{"formula": "amorphous Ga-Zn oxide (Ga:Zn = 1:1)", "case": "O atom (bonded to 1 Ga and 2 Zn; 2.89 Å from the defect) at an O vacancy with one H 2.5 Å away (charge -1; as H on metal; the missing O was bonded to 1 Ga and 2 Zn; the metals nearest to the vacant site are Ga at 1.6 Å, Zn at 1.7 Å, Zn at 2.2 Å, Ga at 2.9 Å and Ga at 3.3 Å)", "xc": "r2SCAN", "remark": "not checked against measurements; a learned potential made the glass; metals trap two of the electrons; without the cell's charged background, about 0.2 eV higher per unit of positive charge; with the core hole its sign may differ", "initial-state O 1s core-level shift (CLS) from the mean O binding energy in the defect-free film [eV]": -0.13, "O 1s BE shift (initial state only, same atom, defective minus pristine) [eV]": 0.01}
{"formula": "a-InZnO (In:Zn = 1:5)", "case": "Zn atom (bonded to 4 O; 3.90 Å from the defect) at interstitial H (charge -1; as a hydroxyl; nearest metals Zn at 2.4 Å, Zn at 2.4 Å, Zn at 2.7 Å, Zn at 2.7 Å and Zn at 3.0 Å)", "xc": "LAK on r²SCAN geometries", "remark": "such values missed their lab check; a learned potential made the glass; it may ionize in a larger cell; metals trap two of the electrons, and in HSE06 such forms are almost never as stable as charge +1; includes a lasting rearrangement of the glass", "QCC C_Q for Zn-67 [MHz]": 19.8}